Computed values

B$_{2}$AsP in P$\bar{4}$m2 | MACE-MPA-0+D3(BJ) (machine-learned potential) | enthalpy of mixing ΔH$_{mix}$ from the F$\bar{4}$3m end members BP and BAs: 6.630 meV/atom